DFT results

At the r2SCAN+SOC level, SnZr2 (Pnma, #62) shows an average volume per atom of 22.3 Å³ per atom.
According to r²SCAN, Al3GaP4S12Se4 (P1) has an average volume per atom of 23.7 Å³ per atom.
According to GGA-PBEsol, a Fe_{Rh} center in Zn3Rh2La (P6/mmm, #191) (1 out of 12) has a unit cell dimension a of 5.333 Å, a lattice parameter c of 4.133 Å, an average distance from the dopant site to its 6 nearest neighbors of 2.576 Å and a lattice volume change on a per-atom basis of -0.274 %.
According to HSE, a Vac_{Ti}[0] center in PdTi2N (P63/mmc, #194) (pure-element reservoirs, 32-atom supercell) (remark: doubtful: it includes the strain energy of another functional's geometry) has an E_form of 2.99 eV.
According to GGA-PBEsol, Sr4Se3 (C2/m, #12) has an average volume per atom of 33.5 Å³ per atom.
According to DFT-LDA, a Sc_{Ca} center in monocalcium aluminate (P21/m, #11) (1 out of 4) has a total magnetic moment per cell of 1 μB and a highest spin moment of any atom of 0.790 μB.
At the r²SCAN level, the (11-20) facet of VTi3C2Sb2 (P3m1, #156) (film 4.8 angstroms in thickness) shows an electron work function of 4.15 eV.
At the r²SCAN level, a neutral Pt vacancy (next to 6 Pt, 5 Rh and 1 Ru) in RuRh2Pt6 (C2/m) (36-atom cell) shows an average outward displacement of the defect's nearest neighbors of -0.060 Å and a maximum change in position of a host atom of 0.090 Å.
At the r²SCAN level, Cd8S5SeTe2 (Pmm2, #25) shows a formation energy of -0.71 eV atom⁻¹.
According to r²SCAN, Ba8ZnGa2 (C2/m) has a Debye characteristic temperature from elastic data of 128.2 K.
According to HSE, the (010) facet of MoW4Nb (Cmm2, #35) (film 13.4 angstroms in thickness) has an electron work function of 4.79 eV.
At the HISS level, Sn4AgAuPd2 (P2/m, #10) shows an average DOS within approximately ±0.4 eV of the Fermi level of 0.285 states/eV per atom.
At the GGA-PBEsol level, PtNb4 (Fmmm, #69) shows an average DOS within approximately ±0.2 eV of the Fermi level of 1.023 states/eV per atom, a modulus of rigidity (Hill average) of 59.00 GPa, an E_Hill of 161.4 GPa, a Poisson's ratio from the Hill-averaged bulk and shear moduli of 0.368, an aggregate compressional wave velocity VP of 5.038 km/s and a polycrystalline transverse sound velocity of 2.305 km/s.
At the HSE level, WTi2SiC4 (Pm) shows an average DOS within approximately ±0.4 eV of the Fermi level of 0.207 states/eV per atom.
At the optPBE-vdW level, the (010) facet of Ni2Y3Si2 (Immm, #71) (film 8.1 angstroms in thickness) shows an electron work function of 3.47 eV.
At the PBEsol+SOC level, a Br_{Te} center (site 2 of 2) in scandium monotelluride (P63/mmc, #194) (1 out of 16) shows an average DOS within approximately ±0.4 eV of the Fermi level of 0.673 states/eV per atom.